Simulation summary

| formula | symmetry | case | functional | result | measured |
|---|---|---|---|---|---|
| TeSe2 | - | S_Se in a sheet, 1 in 24 | r2SCAN | calculated widest gap near the Fermi level 0.655 eV; calculated gap between filled and empty levels 0.655 eV | - |
| tetragonal intermetallic LaIrPdGa2(100) slab | P4/nmm | 8.5 Å film | r2SCAN | work function 3.8 eV | - |
| tetragonal intermetallic LaY2In9 | P4/mmm | - | optB88-vdW | density of states within about 0.4 eV of the Fermi level 0.446 states/eV per atom | - |
| tetragonal intermetallic MgVCo2(110) slab | P4/mmm | 4.0 Å film | PBEsol | net magnetic moment 0.0 μB per atom | - |
| monoclinic barium germanide BaGe6 | P2_1/m | Cs_Ba, 1 in 4 | rev-vdW-DF2 | density of states within about 0.4 eV of the Fermi level 0.341 states/eV per atom | - |
| Ni2AgIn2 | P-3m1 | - | PET-OMat-S (machine-learned potential) | formation energy 0.0 eV per atom | - |
| cubic manganese germanide Mn5Ge3 | Im-3m | - | rVV10 | net magnetic moment 0.6 μB per atom | Mn5Ge3 (hexagonal Mn5Si3 (D8_8) type, P63/mcm): saturation moment per atom = 1.56 μB (earlier measurement) |
| rhombohedral molybdenum aluminum carbide Mo2AlC | R3m | - | r2SCAN | density of states within about 0.4 eV of the Fermi level 0.563 states/eV per atom | - |
| hexagonal intermetallic NbNi3 | P6_3/mmc | - | HSE06 | elastic constant C33 389.1 GPa; elastic constant C44 72.35 GPa; highest zone-centre vibration of the computed cell 277.2 cm⁻¹; Poisson's ratio (Hill average) 0.307; longitudinal speed of sound in a polycrystal 6.255 km/s; transverse speed of sound in a polycrystal 3.300 km/s | - |
| Hg5Zn2Se2Te5 | Cm | In substituting for Hg (site 5 of 5), 1 in 15 | PBEsol | lattice constant a 7.687 Å; lattice constant b 4.463 Å; lattice constant c 25.55 Å; mean distance from the doped site to its 4 nearest neighbours 2.810 Å; change in volume per atom 0.548 % | - |
| rhombohedral intermetallic Ca2Rh3Al | R-3m | neutral V_Al, 24-atom cell | rev-vdW-DF2 | density of states within about 0.4 eV of the Fermi level 0.756 states/eV per atom | - |
| trigonal MgZn3SSe3 | P3m1 | neutral Li_i, 32-atom cell | r2SCAN | largest shift of a host atom 0.106 Å | - |